DFT results

Calculations on WMoO6 (space group Cmm2) (started as Cmm2 (form 2)) with r²SCAN (remark: doubtful: a label or description may not fit the structure that was computed) yield an energy relative to the Cmm2 (form 1) structure of 0.000 meV/atom.